Calculated properties

Nb₂NiAl₃ in P6₃/mmc, No. 194, +2.4% isotropic strain within the (101̄0) plane by DFT-r2SCAN => mean density of states in a window of roughly ±0.4 eV centred on EF 0.488 states/eV per atom, total energy per atom referenced to zero strain 18.53 meV/atom, mean in-plane stress σ∥ (positive = tensile) 8.245 GPa